{"compound": "1H-CaAlSi", "space_group": "P-6m2", "system": "(10-10) surface, ending in Al over Si and, on the other side, ending in Ca over Si", "method": "r2SCAN", "mean surface energy [J/m²]": 1.22, "mean tensile surface stress averaged over directions [N/m]": 1.1}
{"compound": "tetragonal elemental tantalum (001)", "space_group": "P-42₁m", "system": "top layer 4 Ta, then 11 Ta and, on the other side, top layer 11 Ta, then 4 Ta", "expt.": "Ta (bcc, Im-3m): mean surface energy 2.9 J/m² (best value, extrapolated to 0 K)", "method": "r2SCAN", "mean surface energy [J/m²]": 2.90, "mean tensile surface stress averaged over directions [N/m]": 3.2}